MgSiO₃ perovskite, In incorporated on the Mg sublattice, 1 in 8 | LDA | calculated widest gap in the density of states around EF: 4.240 eV | calculated energy gap between occupied and unoccupied states: 0.000 eV; vs experimental value: undoped MgSiO3 (enstatite, Pbca): band gap = 8.8 eV (300 K, normal-incidence specular reflectance)
rhombohedral Ga₄HgSb₄Te(112̄0) slab in R3m, 6.5 Å film | optPBE-vdW | CBM depth below vacuum: 4.69 eV
tetragonal AlIr₂HfSr(100) slab in I4̄m2, 4.2 Å film | HSE06 | WF: 3.22 eV
tetragonal Rh₂SrAs₂ in I4/mmm, Sn incorporated on the As sublattice, 1 in 10 | r2SCAN+rVV10 | density of electronic states g(E) within roughly 0.4 eV on either side of the Fermi level: 0.609 states/eV per atom
antiperovskite AlY₃C, Hg incorporated on the Al sublattice, 1 in 8 | r2SCAN0 | highest spin magnetic moment among all atomic sites: 0.158 Bohr magnetons
Ca2Pd2Cu, (100) film, about 7 Å thick (on the ordered crystal's own axes), with Ba for the outermost Ca | r²SCAN | density of electronic states g(E) within roughly 0.2 eV on either side of the Fermi level: 0.370 states/eV per atom
HfTi2MoN4 in P-3m1, (11-20) surface, 5.9 Å film | r²SCAN (remark: doubtful: the cells may differ in a second way, such as a distortion that only some of them made, so their differences needn't come from the stated change) | surface formation energy: 2.11 J/m²
monoclinic Pb₃SSeTe(100) slab in C2/m, 13.0 Å film | r2SCAN+rVV10 | ionization potential (IP): 4.53 eV